Calculated properties

[transition-state theory with Eckart tunneling on PBE0-D3(BJ)//ωB97X-D3(BJ)] gas-phase protolytic ligand exchange between GaF3 and CH3C(O)OH forming Ga(CH3C(O)O)F2 and HF (remark: the same calculation in ωB97M-V missed its lab check on rates; in ωB97M-V at 300 °C it's limited by collisions, so only an upper bound; overstated, as the saddle lies below the reactants): log10 of the bimolecular rate constant in cm³/(molecule·s) at 100 °C (high-pressure limit) = -9.5, log10 of the bimolecular rate constant in cm³/(molecule·s) at 200 °C (high-pressure limit) = -9.4, log10 of the bimolecular rate constant in cm³/(molecule·s) at 300 °C (high-pressure limit) = -9.4, log10 of the bimolecular rate constant in cm³/(molecule·s) at 400 °C (high-pressure limit) = -9.5
[transition-state theory with Eckart tunneling on r2SCAN-D4//ωB97X-D3(BJ)] gas-phase reaction NbH2F3 + H2 → NbH3F2 + HF (remark: the same calculation in ωB97M-V missed its lab check on rates): log10 of the bimolecular rate constant in cm³/(molecule·s) at 100 °C (high-pressure limit) = -29.0, log10 of the bimolecular rate constant in cm³/(molecule·s) at 200 °C (high-pressure limit) = -25.3, log10 of the bimolecular rate constant in cm³/(molecule·s) at 300 °C (high-pressure limit) = -23.0, log10 of the bimolecular rate constant in cm³/(molecule·s) at 400 °C (high-pressure limit) = -21.3
[transition-state theory with Eckart tunneling on PBE0-D3(BJ)//ωB97X-D3(BJ)] the gas-phase protolysis TaH3Cp2 + PH3 → TaH3(PH2)Cp + CpH (remark: the same calculation in ωB97M-V missed its lab check on rates): log10 of the bimolecular rate constant in cm³/(molecule·s) at 100 °C (high-pressure limit) = -42.4, log10 of the bimolecular rate constant in cm³/(molecule·s) at 200 °C (high-pressure limit) = -36.2, log10 of the bimolecular rate constant in cm³/(molecule·s) at 300 °C (high-pressure limit) = -32.1, log10 of the bimolecular rate constant in cm³/(molecule·s) at 400 °C (high-pressure limit) = -29.2
[transition-state theory with Eckart tunneling on CCSD(T)//ωB97X-D3(BJ)] gas-phase reaction GeH(NH2)3 + NH3 → Ge(NH2)4 + H2 (remark: the same calculation in ωB97M-V missed its lab check on rates; its basis overbinds saddles with such heavy atoms, so the barrier is probably too low): log10 of the bimolecular rate constant in cm³/(molecule·s) at 100 °C (high-pressure limit) = -36.9, log10 of the bimolecular rate constant in cm³/(molecule·s) at 200 °C (high-pressure limit) = -32.2, log10 of the bimolecular rate constant in cm³/(molecule·s) at 300 °C (high-pressure limit) = -29.0, log10 of the bimolecular rate constant in cm³/(molecule·s) at 400 °C (high-pressure limit) = -26.8
[transition-state theory with Eckart tunneling on PBE0-D3(BJ)//ωB97X-D3(BJ)] gas-phase protolysis SiH(N(CH3)2)3 + HBr → SiHBr(N(CH3)2)2 + HN(CH3)2 (remark: the same calculation in ωB97M-V missed its lab check on rates; overstated, as the saddle lies below the reactants): log10 of the bimolecular rate constant in cm³/(molecule·s) at 100 °C (high-pressure limit) = -11.1, log10 of the bimolecular rate constant in cm³/(molecule·s) at 200 °C (high-pressure limit) = -11.7, log10 of the bimolecular rate constant in cm³/(molecule·s) at 300 °C (high-pressure limit) = -12.1, log10 of the bimolecular rate constant in cm³/(molecule·s) at 400 °C (high-pressure limit) = -12.3
[transition-state theory with Eckart tunneling on CCSD(T)//ωB97X-D3(BJ)] gas-phase protolytic ligand exchange between Ga(CH3)3 and HN(CH3)2 forming Ga(N(CH3)2)(CH3)2 and CH4 (remark: the same calculation in ωB97M-V missed its lab check on rates; its basis overbinds saddles with such heavy atoms, so the barrier is probably too low): log10 of the bimolecular rate constant in cm³/(molecule·s) at 100 °C (high-pressure limit) = -21.6, log10 of the bimolecular rate constant in cm³/(molecule·s) at 200 °C (high-pressure limit) = -20.2, log10 of the bimolecular rate constant in cm³/(molecule·s) at 300 °C (high-pressure limit) = -19.2, log10 of the bimolecular rate constant in cm³/(molecule·s) at 400 °C (high-pressure limit) = -18.5
[transition-state theory with Eckart tunneling on PBE0-D3(BJ)//ωB97X-D3(BJ)] the gas-phase ligand exchange WO2Cl2 + SiH2I2 → WO2ClI + SiH2ClI (remark: not checked against measurements): log10 of the bimolecular rate constant in cm³/(molecule·s) at 100 °C (high-pressure limit) = -27.6, log10 of the bimolecular rate constant in cm³/(molecule·s) at 200 °C (high-pressure limit) = -25.0, log10 of the bimolecular rate constant in cm³/(molecule·s) at 300 °C (high-pressure limit) = -23.3, log10 of the bimolecular rate constant in cm³/(molecule·s) at 400 °C (high-pressure limit) = -22.1
[transition-state theory with Eckart tunneling on r2SCAN-D4//ωB97X-D3(BJ)] silyl-transfer reaction NbI5 + SiH2Cl2 → Nb(SiHCl2)I4 + HI in the gas phase (remark: not checked against measurements): log10 of the bimolecular rate constant in cm³/(molecule·s) at 100 °C (high-pressure limit) = -29.0, log10 of the bimolecular rate constant in cm³/(molecule·s) at 200 °C (high-pressure limit) = -26.2, log10 of the bimolecular rate constant in cm³/(molecule·s) at 300 °C (high-pressure limit) = -24.3, log10 of the bimolecular rate constant in cm³/(molecule·s) at 400 °C (high-pressure limit) = -23.0
[transition-state theory with Eckart tunneling on PBE0-D3(BJ)//ωB97X-D3(BJ)] gas-phase oxygen transfer Ir(hfac)(CO) + N2O → IrO(hfac)(CO) + N2, hfac: hexafluoroacetylacetonate (remark: the same calculation in ωB97M-V missed its lab check on rates; needs a change of spin, so may be far slower; overstated, as the saddle lies below the reactants; strong spin-orbit coupling is left out; a far lower saddle may exist): log10 k (k in cm³ molecule⁻¹ s⁻¹, 100 °C, singlet path, high-pressure limit) = -14.2, log10 k (k in cm³ molecule⁻¹ s⁻¹, 200 °C, singlet path, high-pressure limit) = -14.0, log10 k (k in cm³ molecule⁻¹ s⁻¹, 300 °C, singlet path, high-pressure limit) = -13.8, log10 k (k in cm³ molecule⁻¹ s⁻¹, 400 °C, singlet path, high-pressure limit) = -13.7
[transition-state theory with Eckart tunneling on PBE0-D3(BJ)//ωB97X-D3(BJ)] the gas-phase ligand exchange SiH2I2 + SiCl(CH3)3 → SiHClI2 + SiH(CH3)3 (remark: not checked against measurements): log10 of the bimolecular rate constant in cm³/(molecule·s) at 100 °C (high-pressure limit) = -37.7, log10 of the bimolecular rate constant in cm³/(molecule·s) at 200 °C (high-pressure limit) = -33.0, log10 of the bimolecular rate constant in cm³/(molecule·s) at 300 °C (high-pressure limit) = -29.9, log10 of the bimolecular rate constant in cm³/(molecule·s) at 400 °C (high-pressure limit) = -27.7
[transition-state theory with Eckart tunneling on ωB97M-V//ωB97X-D3(BJ)] gas-phase abstraction reaction (EtCp)Rh(CO)2 + OH → Rh(cyclo[C(CH2CH2)CHCHCHCH])(CO)2 + H2O (remark: not checked against measurements): log10 of the bimolecular rate constant in cm³/(molecule·s) at 100 °C (high-pressure limit) = -13.2, log10 of the bimolecular rate constant in cm³/(molecule·s) at 200 °C (high-pressure limit) = -13.3, log10 of the bimolecular rate constant in cm³/(molecule·s) at 300 °C (high-pressure limit) = -13.3, log10 of the bimolecular rate constant in cm³/(molecule·s) at 400 °C (high-pressure limit) = -13.2
[transition-state theory with Eckart tunneling on ωB97M-V//ωB97X-D3(BJ)] the gas-phase protolysis Hf(OH)3I + H2O → Hf(OH)4 + HI (remark: this method missed its lab check on rates): log10 of the bimolecular rate constant in cm³/(molecule·s) at 100 °C (high-pressure limit) = -16.6, log10 of the bimolecular rate constant in cm³/(molecule·s) at 200 °C (high-pressure limit) = -15.9, log10 of the bimolecular rate constant in cm³/(molecule·s) at 300 °C (high-pressure limit) = -15.4, log10 of the bimolecular rate constant in cm³/(molecule·s) at 400 °C (high-pressure limit) = -15.0
[transition-state theory with Eckart tunneling on r2SCAN-D4//ωB97X-D3(BJ)] the gas-phase insertion CrO2Cl2 + SiF2 → CrO2(SiClF2)Cl (remark: the same calculation in ωB97M-V missed its lab check on rates; may be far slower at low pressure): log10 of the bimolecular rate constant in cm³/(molecule·s) at 100 °C (high-pressure limit) = -14.9, log10 of the bimolecular rate constant in cm³/(molecule·s) at 200 °C (high-pressure limit) = -14.7, log10 of the bimolecular rate constant in cm³/(molecule·s) at 300 °C (high-pressure limit) = -14.6, log10 of the bimolecular rate constant in cm³/(molecule·s) at 400 °C (high-pressure limit) = -14.5
[transition-state theory with Eckart tunneling on r2SCAN-D4//ωB97X-D3(BJ)] silyl-transfer reaction RuOF4 + SiHCl3 → RuO(SiCl3)F3 + HF in the gas phase (remark: not checked against measurements): log10 of the bimolecular rate constant in cm³/(molecule·s) at 100 °C (high-pressure limit) = -30.6, log10 of the bimolecular rate constant in cm³/(molecule·s) at 200 °C (high-pressure limit) = -27.3, log10 of the bimolecular rate constant in cm³/(molecule·s) at 300 °C (high-pressure limit) = -25.1, log10 of the bimolecular rate constant in cm³/(molecule·s) at 400 °C (high-pressure limit) = -23.5
[transition-state theory with Eckart tunneling on ωB97M-V//ωB97X-D3(BJ)] gas-phase protolysis Pt(acac)2 + H2O2 → Pt(acac)(OOH) + Hacac, Hacac: acetylacetone (enol), acac: acetylacetonate (remark: this method missed its lab check on rates; in ωB97M-V at 300 °C it's limited by the products' separation, so only an upper bound; part of the path wasn't followed, so the barrier may be higher; a far lower saddle may exist; a second search found a slower path, over a saddle): log10 of the bimolecular rate constant in cm³/(molecule·s) at 100 °C (high-pressure limit) = -25.3, log10 of the bimolecular rate constant in cm³/(molecule·s) at 200 °C (high-pressure limit) = -21.4, log10 of the bimolecular rate constant in cm³/(molecule·s) at 300 °C (high-pressure limit) = -18.9, log10 of the bimolecular rate constant in cm³/(molecule·s) at 400 °C (high-pressure limit) = -17.4
[transition-state theory with Eckart tunneling on r2SCAN-D4//ωB97X-D3(BJ)] gas-phase protolysis of SiI(CH3)2(N(CH3)2) with HI to SiI2(CH3)(N(CH3)2) + CH4 (remark: the same calculation in ωB97M-V missed its lab check on rates): log10 of the bimolecular rate constant in cm³/(molecule·s) at 100 °C (high-pressure limit) = -36.1, log10 of the bimolecular rate constant in cm³/(molecule·s) at 200 °C (high-pressure limit) = -31.4, log10 of the bimolecular rate constant in cm³/(molecule·s) at 300 °C (high-pressure limit) = -28.3, log10 of the bimolecular rate constant in cm³/(molecule·s) at 400 °C (high-pressure limit) = -26.1
[transition-state theory with Eckart tunneling on CCSD(T)//ωB97X-D3(BJ)] gas-phase reaction Al(CH3)I2 + HI → AlI3 + CH4 (remark: the same calculation in ωB97M-V missed its lab check on rates; its basis overbinds saddles with such heavy atoms, so the barrier is probably too low): log10 of the bimolecular rate constant in cm³/(molecule·s) at 100 °C (high-pressure limit) = -17.8, log10 of the bimolecular rate constant in cm³/(molecule·s) at 200 °C (high-pressure limit) = -17.0, log10 of the bimolecular rate constant in cm³/(molecule·s) at 300 °C (high-pressure limit) = -16.5, log10 of the bimolecular rate constant in cm³/(molecule·s) at 400 °C (high-pressure limit) = -16.1
[transition-state theory with Eckart tunneling on PBE0-D3(BJ)//ωB97X-D3(BJ)] the gas-phase ligand exchange Ti(N(CH3)2)2Cl2 + Al(CH3)3 → Ti(N(CH3)2)(CH3)Cl2 + Al(N(CH3)2)(CH3)2 (remark: not checked against measurements; overstated, as the saddle lies below the reactants): log10 of the bimolecular rate constant in cm³/(molecule·s) at 100 °C (high-pressure limit) = -17.6, log10 of the bimolecular rate constant in cm³/(molecule·s) at 200 °C (high-pressure limit) = -17.2, log10 of the bimolecular rate constant in cm³/(molecule·s) at 300 °C (high-pressure limit) = -16.9, log10 of the bimolecular rate constant in cm³/(molecule·s) at 400 °C (high-pressure limit) = -16.6
[transition-state theory with Eckart tunneling on CCSD(T)//ωB97X-D3(BJ)] the gas-phase protolysis SiH2I2 + CH3CH(CH3)OH → SiH2IOCH(CH3)2 + HI (remark: the same calculation in ωB97M-V missed its lab check on rates; its basis overbinds saddles with such heavy atoms, so the barrier is probably too low): log10 of the bimolecular rate constant in cm³/(molecule·s) at 100 °C (high-pressure limit) = -18.4, log10 of the bimolecular rate constant in cm³/(molecule·s) at 200 °C (high-pressure limit) = -17.8, log10 of the bimolecular rate constant in cm³/(molecule·s) at 300 °C (high-pressure limit) = -17.4, log10 of the bimolecular rate constant in cm³/(molecule·s) at 400 °C (high-pressure limit) = -17.1
[transition-state theory with Eckart tunneling on r2SCAN-D4//ωB97X-D3(BJ)] silyl-transfer reaction RuF5 + SiHCl3 → Ru(SiCl3)F4 + HF in the gas phase (remark: not checked against measurements; a far lower saddle may exist): log10 of the bimolecular rate constant in cm³/(molecule·s) at 100 °C (high-pressure limit) = -21.6, log10 of the bimolecular rate constant in cm³/(molecule·s) at 200 °C (high-pressure limit) = -20.3, log10 of the bimolecular rate constant in cm³/(molecule·s) at 300 °C (high-pressure limit) = -19.3, log10 of the bimolecular rate constant in cm³/(molecule·s) at 400 °C (high-pressure limit) = -18.6
[transition-state theory with Eckart tunneling on PBE0-D3(BJ)//ωB97X-D3(BJ)] gas-phase reaction WBr3Cl2 + HCl → WBr2Cl3 + HBr (remark: the same calculation in ωB97M-V missed its lab check on rates; strong spin-orbit coupling is left out): log10 of the bimolecular rate constant in cm³/(molecule·s) at 100 °C (high-pressure limit) = -14.6, log10 of the bimolecular rate constant in cm³/(molecule·s) at 200 °C (high-pressure limit) = -14.4, log10 of the bimolecular rate constant in cm³/(molecule·s) at 300 °C (high-pressure limit) = -14.3, log10 of the bimolecular rate constant in cm³/(molecule·s) at 400 °C (high-pressure limit) = -14.1
[transition-state theory with Eckart tunneling on PW6B95-D3(BJ)//ωB97X-D3(BJ)] the gas-phase abstraction ZrF4 + GeH3 → ZrF3 + GeH3F (remark: not checked against measurements): log10 of the bimolecular rate constant in cm³/(molecule·s) at 100 °C (high-pressure limit) = -25.2, log10 of the bimolecular rate constant in cm³/(molecule·s) at 200 °C (high-pressure limit) = -22.0, log10 of the bimolecular rate constant in cm³/(molecule·s) at 300 °C (high-pressure limit) = -20.3, log10 of the bimolecular rate constant in cm³/(molecule·s) at 400 °C (high-pressure limit) = -19.1
[transition-state theory with Eckart tunneling on CCSD(T)//ωB97X-D3(BJ)] SiH(CH3)3 + GeH2 → CH3Si(CH3)2GeH3 (insertion, gas phase) (remark: the same calculation in ωB97M-V missed its lab check on rates; a lower saddle may exist; overstated, as the saddle lies below the reactants; may be far slower at low pressure; its basis overbinds saddles with such heavy atoms, so the barrier is probably too low): log10 of the bimolecular rate constant in cm³/(molecule·s) at 100 °C (high-pressure limit) = -9.6, log10 of the bimolecular rate constant in cm³/(molecule·s) at 200 °C (high-pressure limit) = -10.0, log10 of the bimolecular rate constant in cm³/(molecule·s) at 300 °C (high-pressure limit) = -10.5, log10 of the bimolecular rate constant in cm³/(molecule·s) at 400 °C (high-pressure limit) = -10.8
[transition-state theory with Eckart tunneling on r2SCAN-D4//ωB97X-D3(BJ)] SiH(N(CH3)2)3(g) + BH3(g) → SiH2(N(CH3)2)2(g) + BH2N(CH3)2(g) (remark: not checked against measurements; overstated, as the saddle lies below the reactants): log10 of the bimolecular rate constant in cm³/(molecule·s) at 100 °C (high-pressure limit) = -9.2, log10 of the bimolecular rate constant in cm³/(molecule·s) at 200 °C (high-pressure limit) = -9.3, log10 of the bimolecular rate constant in cm³/(molecule·s) at 300 °C (high-pressure limit) = -9.9, log10 of the bimolecular rate constant in cm³/(molecule·s) at 400 °C (high-pressure limit) = -10.4